{"compound": "S at the Σ5 (310)[001] symmetric tilt grain boundary in fcc Cu", "system": "one solute atom per 0.81 nm²", "method": "RPBE", "remark": "only its sign in r2SCAN was checked against measurements", "Rice-Wang embrittlement energy per solute atom, signed negative for embrittlers and positive for cohesion enhancers, solute not redistributed after cleavage [eV]": -1.52}
{"compound": "Sn segregated at the Σ5 (210)[001] symmetric tilt grain boundary in bcc Mo", "system": "one solute atom per 0.89 nm²", "method": "RPBE", "remark": "only its sign in r2SCAN was checked against measurements", "Rice-Wang embrittlement energy per solute atom, signed negative for embrittlers and positive for cohesion enhancers, solute not redistributed after cleavage [eV]": -1.40}